Computed values

r2SCAN on r2SCAN+rVV10 geometries gives a surface Ir atom (bonded to 9 Ir, and to C of the adsorbate; 0.1 Å above the adsorbate-free surface's top heavy atom) beside the adsorbed product of the step GaMe3 → GaMe2* + Me* on clean Ir(111) (coverage = 0.98/nm2) (remark: the product may have lower forms) a Bader charge of Ir (ground state) of 0.08 e and a Bader charge of Ir (with the core hole, counting its charge) of -0.11 e.

r2SCAN gives the inclusion of four hexagonally stacked layers on (111) in indium monophosphide in F$\bar{4}$3m, cubic (for the pair of interfaces, repeat distance 55 Å) (remark: not checked against measurements; a shift away from the gap comes only from the repetition) a computed band gap narrowing of -0.002 eV, a valence band edge relative to the perfect crystal's of 0.019 eV and a conduction band edge relative to the perfect crystal's of 0.021 eV.

RPBE//r2SCAN+rVV10 gives the reaction H2S(g) → SH* + H* (dissociative adsorption) at the two atoms of one dimer (bare Si and bare Si) on otherwise Cl-passivated Si(001)-2×1 surface (2.36 nm² supercell) (remark: r2SCAN+rVV10 missed its lab check on barriers) an activation barrier (from the adsorbed state) of 0.21 eV, a transition-state energy (relative to the separated reactants) of -0.40 eV and a reverse barrier of 1.68 eV.

RPBE//rev-vdW-DF2 predicts that the MoOF$_3$ adsorbate on Mo(110) (remark: the same calculation in rev-vdW-DF2 missed its lab check on binding energies) has a harmonic free energy of adsorption at 10 Pa (200 °C) of -1.36 eV, a harmonic free energy of adsorption at 10 Pa (300 °C) of -1.05 eV and a harmonic free energy of adsorption at 10 Pa (400 °C) of -0.74 eV.

HSE06-D3//r2SCAN+rVV10 predicts that CF$_4$ on clean monoclinic HfO$_2$($\bar{1}$11) (adsorbed without dissociation, 0.76/nm²) (remark: not checked against measurements) has an adsorption energy (negative if bound) of -0.28 eV.

PBEsol on r2SCAN+rVV10 geometries gives a shorted MIM capacitor with a monoclinic (P21/c) HfO$_2$(001) dielectric and W(110) electrodes (8 cation planes thick, clamped to the polar phase's lattice, twofold axis a along the polar phase's long axis, bcc W strained to fit the film, abrupt single-domain model) (remark: not checked against measurements) an energy relative to the same capacitor with a polar film of -12 meV per formula unit and a part of the energy relative to the polar capacitor that comes from the two interfaces and the field of 0.40 J/m².

PBEsol predicts that wurtzite GaN co-doped with Mg on 4.17% of cation sites and O on 4.17% of anion sites (stress-free, Ga$_{46}$Mg$_2$N$_{46}$O$_2$ SQS supercell, one configuration) (remark: not checked against measurements) has a lattice constant a of 3.189 Å and a lattice constant c of 5.189 Å.

LAK on r2SCAN geometries predicts that the nearest metal to an H on metal at interstitial H (charge -1) in amorphous InGaZnO$_4$ cooled from the melt at 3 K/ps (remark: such values missed their lab check; a learned potential made the glass; most sites include a lasting rearrangement of the glass; most sites probably have a lower form) has a size of the quadrupole coupling C_Q of ⁶⁷Zn (mean over 15 sites where that is Zn) of 19.6 MHz, a size of the quadrupole coupling C_Q of ⁶⁷Zn (lowest of 15 sites where that is Zn) of 6.2 MHz, a size of the quadrupole coupling C_Q of ⁶⁷Zn (highest of 15 sites where that is Zn) of 36.5 MHz, a scatter (1σ) of the size of the quadrupole coupling C_Q of ⁶⁷Zn (over 15 sites where that is Zn) of 9.8 MHz, a size of the quadrupole coupling C_Q of ⁶⁷Zn (mean over the 10 sites where it's bonded to 3 O and 1 H) of 20.2 MHz and a size of the quadrupole coupling C_Q of ⁶⁷Zn (mean over the 5 sites where it's bonded to 4 O and 1 H) of 18.5 MHz.

PBE0-D3(BJ)/SMD//B3LYP-D4 gives the aqueous cleavage of the Si-O bond of Si(OSiH3)2F-OSiH3 (a cluster model of SiO2) by H3PO4 (3 further explicit waters, etchant at 1 mol/L, associative path) (remark: this method missed its lab check) a Gibbs energy barrier at 25 °C (largest rise from the reactants or any minimum reached first) of 57.8 kJ/mol and a log10 of the Eyring rate per bond in s⁻¹ (25 °C, 1 mol/L of etchant) of 2.7.

r2SCAN predicts that defect complex V_O + 2 F near the heterointerface of an amorphous HfO$_2$ film on amorphous InGa$_3$Zn$_2$O$_8$ (within non-crystalline HfO$_2$, 2.0 Å from interface no. 1) (remark: one site in one model; includes a wider rearrangement of the stack; a lower structure may be missing; not checked against measurements) has a passivation reaction energy (negative if exothermic) exchanging atoms with F2 molecules (Fermi level at mid-gap of amorphous InGa3Zn2O8) of -4.39 eV and a passivation reaction energy (negative if exothermic) from 2 HF, releasing H2 (Fermi level at mid-gap of amorphous InGa3Zn2O8) of 1.25 eV.

rev-vdW-DF2 predicts that a 4-atom Rh cluster on α-cristobalite SiO2(101) with 4.9 single silanols per nm² (unreacted with the surface) (remark: the same calculation in r2SCAN+rVV10 missed its lab check; may include a change of the surface itself; rests on an intact structure that is metastable against reacting with the surface) has an energy of the heaped or upright form less the flat-lying form of -0.56 eV.

rev-vdW-DF2 gives the reaction Ru(tmm)(CO)2* → Ru(tmm)(CO)* + CO* on Ru(0001) (tmm: trimethylenemethane) (remark: the barrier may be too low, as DFT didn't follow the whole path) a Ru-C distance in the transition state (breaking bond) of 3.21 Å, a magnitude of the transition state's imaginary frequency (rigid slab) of 82 cm-1, a net Bader charge on the adsorbate in the transition state of -0.78 e and a zero-point correction to the forward barrier of -0.04 eV.

r2SCAN+rVV10//rev-vdW-DF2 predicts that the reaction RuH2(PF3)4(g) + 6 Al(C2H5)3(g) → RuAl6(s) + 4 PF3(g) + 18 C2H4(g) + 10 H2(g) (remark: this method missed its lab check, putting depositions too far uphill) has an electronic reaction energy of 18.62 eV, a reaction free energy with each gas at 1 bar (200 °C) of 0.20 eV, a reaction free energy with each gas at 1 bar (300 °C) of -3.05 eV and a reaction free energy with each gas at 1 bar (400 °C) of -6.26 eV.

PBEsol ΔSCF on r2SCAN+rVV10 geometries gives an N atom (in C2H6N; bonded to 2 C, and to 2 Al of the surface) of the adsorbed product of the step SiMe3* → SiMe2* + Me* (earlier: SiMe3(NMe2) dissociates at its bond to NMe2) on bare Al(111) (coverage 0.91 per nm²) (remark: its lab check passed, but had no case like this; the product may have lower forms) a core-level N 1s binding energy (from the Fermi level, calibrated to one measured line) of 399.01 eV.

r2SCAN+rVV10 gives one He atom in a-Si$_2$N$_2$O (transition state at the bottleneck of one cell, in a ring of 7 Si, 6 N and 1 O atoms, centered 1.91 Å from the nearest atom of the unperturbed glass, shortest contact He–O 2.04 Å) (remark: a learned potential made the glass) a harmonic wavenumber of the guest with the glass held still (highest mode) of 720 cm-1 and a harmonic wavenumber of the guest with the glass held still (2nd highest mode) of 530 cm-1.

r2SCAN gives the tetragonal (P42/nmc) phase of HfO$_2$ doped with Gd on 6.25% of cation sites, with 1.56% of the O sites vacant for charge compensation (stress-free, Hf$_{30}$Gd$_2$O$_{63}$ SQS supercell, one configuration) (remark: not checked against measurements; the tetragonal cell is distorted, and is tetragonal only on average; the cell is held, and may deform if free) a mean optical permittivity of 4.66.

HSE06-D3(BJ)//r2SCAN+rVV10 predicts that the reaction SiH2Cl2(g) → SiH2Cl* + Cl* (dissociative adsorption) at two bonded surface atoms (bare Ge and bare Ge) on hydrogen-passivated germanium (110) surface outside the reaction site (1.36 nm² supercell) (remark: r2SCAN+rVV10 missed its lab check on barriers) has an activation barrier (from the adsorbed state) of 0.43 eV, a transition-state energy (relative to the separated reactants) of -0.07 eV, a reverse barrier of 1.72 eV and an overall barrier (largest rise from any state to a later one) of 0.43 eV.

PBEsol on HSE06 geometries predicts that the La$_\text{Hf}$ defect in hafnium zirconate in Pc, monoclinic (polar orthorhombic phase, Hf and Zr in alternate (001) planes, charge 0, spin 1/2, about C1 symmetry, nucleus: La with 8 O at 2.22 to 3.03 Å, part of the defect, 4.7 Å from the atom with the most spin) (remark: a lower, rearranged state exists; the defect's images may have set the spin's place; the isotropic part lacks core polarization) has an isotropic ¹³⁹La hyperfine coupling a of 27.8 MHz and an axial ¹³⁹La hyperfine coupling b (A∥ = a + 2b) of 23.3 MHz.

r2SCAN+rVV10 predicts that bis(dimethylamino)dimethylsilane adsorbed on amorphous Al2O3 with 7.2 OH per nm² (1.11 nm² cell) (remark: not checked against measurements; one patch of a glass that a learned potential made; the slab has a lower form) has a molecular adsorption energy (negative if bound) of -1.41 eV.

B2GP-PLYP-D3(BJ)//ωB97X-D3(BJ) predicts that the gas-phase dissociative ionization e⁻ + BH(OtBu) → BH⁺ + OtBu + 2 e⁻ (remark: not checked against measurements) has a thermochemical threshold energy at 0 K of 14.81 eV.

RPBE predicts that the fcc Cu Σ13 (510)[001] symmetric tilt grain boundary containing N (solute coverage of one atom per 0.98 nm²) (remark: the same calculation in r2SCAN missed its lab check) has a segregation energy from an interstitial site in bulk Cu (negative if bound) (most stable site) of -0.84 eV.

transition-state theory on optB88-vdW//r2SCAN+rVV10 predicts that the reaction Mo(PhEt)2 → Mo(PhEt)* + PhEt (Mo(PhEt)2 = bis(ethylbenzene)molybdenum) at a full inhibitor layer of butanal (bound by butanal → C4H8O*; 0.9 per nm²) on amorphous Si$_3$N$_4$ with 4.3×10¹⁴ cm⁻² NH$_2$ and 4.3×10¹⁴ cm⁻² NH (surface cell area 1.16 nm², p = 10 Pa) (remark: not checked against measurements; crowded by its periodic images; from a constrained structure, not a true saddle; its edge-sharing tetrahedra may be unusually reactive; one patch of a glass that a learned potential made; the slab has a lower form; with estimated vibrations) has a Arrhenius activation energy of the reaction from the adsorbed state (250 °C) of 1.46 eV and a log10 of the rate constant of the reaction from the adsorbed state in s⁻¹ (250 °C) of -2.9.

PBE0-D3(BJ)//ωB97X-D3(BJ) predicts that the gas-phase dissociative ionization e⁻ + MoCl4(OEt) → MoCl3(OEt) + Cl⁺ + 2 e⁻ (remark: not checked against measurements) has a thermochemical threshold energy at 0 K of 15.37 eV.

HSE06 on r2SCAN geometries gives a Zn atom (bonded to 4 O; 3.58 Å from the defect) at interstitial H (charge -1; as H on metal; nearest metals Zn at 1.7 Å, In at 1.8 Å, In at 2.7 Å, Zn at 3.3 Å and In at 3.4 Å) in amorphous In-Ga-Zn oxide (In:Ga:Zn = 1:3:6) (remark: such values missed their lab check; a learned potential made the glass; usually not the lowest form at this charge) a quadrupole coupling C_Q of ⁶⁷Zn of -27.2 MHz.